r2SCAN+rVV10 predicts that tetragonal ordered Rb0.5Li0.5Cl (100) in P4/nmm, tetragonal (11.8 Å film) has a γ_surf of 0.29 J/m2.
PBEsol+D3 gives Si substituting for P (site 1 of 6) in InAlP2 in Pm (1 in 12) (remark: doubtful: it includes the strain energy of another functional's geometry) a substitution energy of 1.89 eV.
GGA-PBEsol predicts that a neutral V(In) center (site 2 of 2) in rhombohedral SrIn2SnO6 in R3, rhombohedral (40-atom cell) has a cell spin magnetic moment of 3 μ_B and a largest atomic spin magnetic moment of 0.254 μ_B.
GGA-PBEsol gives tetragonal Ir4CuAl5 (110) in P4/mmm, tetragonal (4.2 Å film) a γ_surf of 2.16 J/m2.
GGA-PBEsol gives a Cd(In) center (site 2 of 2) in monoclinic YSc2In3Te6 in C2/m, monoclinic (1 in 9) a calculated energy gap between occupied and unoccupied states of 0.000 eV.
GGA-PBEsol gives a film, in (110) orientation, of Zr8Sn (about 14 Å thick ({100} on the underlying cubic axes)) a N(E) within ~0.2 eV of EF of 1.568 states/eV per atom.
When undoped ZnS (4H, P63mc) is measured, the band gap is 3.85 eV. r²SCAN gives Sn substituting for Zn (site 2 of 2) in 4H-ZnS in P63mc (1 in 16) a calculated widest gap in the density of states around EF of 1.134 eV and a calculated energy gap between occupied and unoccupied states of 1.134 eV.
SevenNet-l3i5 (machine-learned potential) predicts that a Pt(Ge) center in hexagonal Mn3Ge in P6_3/mmc, hexagonal (1 in 6) has a substitution energy of 0.31 eV.
GGA-PBEsol predicts that orthorhombic Nb5Ru6Pd (010) in Immm, orthorhombic (10.1 Å film) has a calculated band-gap energy of 0.00 eV.
GGA-PBEsol gives tetragonal CaIrFeGe2 in I-4m2, tetragonal a calculated band-gap energy of 0.00 eV.
BEEF-vdW gives a neutral V(Zn) center in hexagonal Ba4Rh2AuZn in P-6m2, hexagonal (32-atom cell, from the pure elements) (remark: doubtful: it includes the strain energy of another functional's geometry) a defect formation energy of 1.06 eV.
HSE06 gives a neutral V(As) center (site 2 of 6) in monoclinic InGaAl4As6 in Cm, monoclinic (36-atom cell) a calculated widest gap in the density of states around EF of 0.775 eV and a calculated energy gap between occupied and unoccupied states of 0.000 eV.